* AlGaInN₃ (space group Cm, No. 8): DFT-HSE06 calculated band gap 2.44 eV
* strontium aluminum niobate (Sr₂AlNbO₆) (space group I4/m, No. 87), +1.2% strain applied along the [110] axis: DFT-HSE06 calculated band gap 4.52 eV
* Pd₅Fe₄ (space group I4/mmm, No. 139): HISS (remark: doubtful: it relaxed to a cell whose proportions differ from the given one's by over 8%) calculated band gap 0.00 eV
* Ni₃Zr₅ (space group P4/mmm, No. 123): DFT-HSE06 calculated band gap 0.00 eV
* AuScO₂ (space group P6₃/mmc, No. 194): DFT-HSE06 calculated band gap 2.99 eV
* HfAg₃NaS₄ (space group P4̄3m, No. 215), [001]–[110] shear strain: +1.12%: DFT-HSE06 calculated band gap 2.40 eV
* La₂OTe₂ (space group Ibam, No. 72): DD-PBE0+SOC calculated band gap 0.63 eV
* CsCl₂ (space group I4/mmm, No. 139), -1.5% strain applied along the [100] axis: r2SCANh calculated band gap 3.28 eV
* AlBN₂ (space group R3m, No. 160), at p = 5 GPa: DFT-HSE06 calculated band gap 4.19 eV
* ZnAuNiY (space group R3m, No. 160), +0.75% biaxial strain parallel to (0001): MS-PBEl calculated band gap 0.00 eV
* Fe₂RuCuSr₂Si₄ (space group C222, No. 21): DFT-PBEsol (remark: doubtful) calculated band gap 0.00 eV
* Nb2Mo4CuPt (space group Pmmm): DFT (LDA) calculated band gap 0.00 eV
* Ga₂BAs₃ (space group P3m1, No. 156): DFT-HSE06 calculated band gap 0.84 eV
* Ga₄GeO₄ (space group I4̄, No. 82): DFT-PBEsol calculated band gap 0.61 eV
* AlIn₂ScN₄ (space group C2/m, No. 12): DD-r2SCANH calculated band gap 2.78 eV
* TaB (space group Cmcm), +1.5% uniaxial strain along [001]: PBEsol+SOC calculated band gap 0.00 eV [measured: unstrained TaB (Cmcm): band gap 0 eV (a metal, no gap)]
* K2Na2SnO4 (space group C2/m): GW (G₀W₀@r2SCAN) calculated band gap 2.81 eV
* Y2Se3 (space group C2/m), +3% biaxial strain in the (001) plane: DFT-HSE06 calculated band gap 2.03 eV
* TiHfO₆ (space group Pm, No. 6): DFT-r2SCAN calculated band gap 2.53 eV
* AlHF₂ (space group C2/c, No. 15): DFT-HSE06 calculated band gap 7.51 eV
* GaAl₃Ca₂Te₈ (space group Pm, No. 6): DFT (LDA) calculated band gap 0.98 eV
* Cu₂Si (space group Fm3̄m, No. 225): DFT-PBEsol calculated band gap 0.00 eV
* TiZr₂ (space group I4/mmm, No. 139): HSEsol calculated band gap 0.00 eV
* Li2ClBr (space group P-4m2), at 2 GPa: DFT-HSE06 calculated band gap 6.51 eV